DFT results

With PET-MAD-S 1.6+D3(BJ) (machine-learned potential), we obtain for monoclinic ordered Mg0.375Cd0.625Te (Pm, #6) a volume of 33.9 Å³ per atom.
With PBE, we obtain for orthorhombic In1 Sb1 (Pmmn, #59) (-2% [010] uniaxial strain) a longest distance from Sb to its first shell of neighbours of 3.317 Å and a mean transverse strain of 0.674 %.
Calculations on a two-dimensional crystal of Cr1 S2 with HSEsol yield a computed smallest direct gap of 1.413 eV.
Calculations on monoclinic ordered Al0.5In0.5CuO2 (C2/m, #12) with MACE-MPA-0 (machine-learned potential) (remark: without LO-TO splitting) yield a top optical phonon of 654 cm⁻¹.